layered perovskite strontium pyroniobate in Cmc2₁, under uniaxial strain of -3% in the [100] direction by r2SCAN => m_e* 1.34 m_0
Cd2ZnSSe2 in Cmc21 by vdW-DF-cx => m_e* 0.10 m_0
BiCaO₆P in P312 by revTPSS => m_e* 0.46 m_0
Pt₂Se₈SnZr in P1 by rev-vdW-DF2 (remark: doubtful: the gap is so narrow that the bands may be inverted) => m_e* 0.65 m_0
As₂Bi₄S₃ in P3̄m1 by r2SCAN+D3(BJ) => m_e* 0.13 m_0
Ga₃Ge₂O₁₄Sr₃Ta in P321 by HSE06 => m_e* 0.44 m_0
C₄H₅NO₄Te in P1̄ by rVV10 (remark: doubtful) => m_e* 1.94 m_0
CdMg₄S₆Zn in P2/m by HSE06 => m_e* 0.31 m_0
AgAl₂CuS₄ in I4̄2m, +1% (001) biaxial strain by MS1 => m_e* 0.25 m_0
Ba₂Hf₃O₉Sr in P4/mmm by SCAN => m_e* 0.48 m_0
lutetium sulfide in Pnma, at the lattice parameters of Bi₂S₃ by rev-vdW-DF2 => m_e* 0.84 m_0
Sr4Ga6O12S in I-43m by r2SCAN => m_e* 0.41 m_0
BaSn₂Te₃ in P3̄m1 by HLE17 => m_e* 0.35 m_0
LuHI2 in P63/mmc, on the lattice of LaHI2 by r2SCAN+D3(BJ) => m_e* 0.75 m_0
low cristobalite (silica), +2.25% [001]/[100] shear strain by r2SCAN => m_e* 0.53 m_0; vs measured: SiO2 (amorphous): electron mass = 0.5 m_e (film, tunnelling effective mass, thermally grown thin oxide, Fowler-Nordheim tunnelling)
C3H5N3O8 in Cmc21 by HSE06+D3(BJ) (remark: doubtful) => m_e* 6.00 m_0
Cd₅SeTe₄ in I4̄, +4.5% [110]/[001] shear strain by PBEsol => m_e* 0.05 m_0
EuI2 in Pnma by MGGAC => m_e* 0.75 m_0
AlAu₂BSe₄ in I4̄, at the lattice parameters of Ag₂AlBSe₄ by PBEsol (remark: doubtful: the gap is so narrow that the bands may be inverted) => m_e* 0.05 m_0
anatase titanium dioxide in I4₁/amd, +1.12% [001]/[100] shear strain by PBEsol => m_e* 0.57 m_0; vs measured: unstrained TiO2 (anatase, I41/amd): electron mass = 1 m_e (approximate)
C₁₆H₁₁ClO in P1, under uniaxial strain of +2.25% in the [010] direction by r2SCAN+rVV10 (remark: doubtful) => m_e* 5.58 m_0
lead tetrafluoride in C2/c by rev-vdW-DF2 => m_e* 0.33 m_0
aluminum nitride in Fm3̄m, uniaxial [001] strain of +1.5%, laterally clamped by PBEsol => m_e* 0.39 m_0
BeGeLiNaSe₄ in I4̄, under uniaxial strain of -0.5% in the [001] direction by r2SCAN => m_e* 0.69 m_0